First-principles data

Within Boltzmann equation in PET-MAD, on a structure that the potential relaxed and DFT didn't, O4Pt2Sr (Pnma) (temperature: 300) is found to have a Tr(κ_L)/3 at 300 K (BTE, ML interatomic potential) of 10.11 W/(m K), a BTE-calculated κ_latt in the direction of easiest heat flow at 300 K (ML interatomic potential) of 19.09 W/(m K), a smallest principal value of the MLIP-based BTE lattice thermal conductivity tensor at 300 K of 3.88 W/(m K), a max/min LTC anisotropy at 300 K (MLIP-BTE) of 4.92, a mean phonon thermal conductivity κ_ph at 300 K for isotopically pure material (Boltzmann transport, machine-learned force field) of 10.21 W/(m K) and an average phonon linewidth-to-frequency ratio at 300 K from the Boltzmann transport equation with a machine-learned interatomic potential of 0.8 %.
Within r2SCAN+rVV10, ordered CsBr1.5Cl1.5 (R3m) is found to have a net spin moment of 0.00 μB/atom.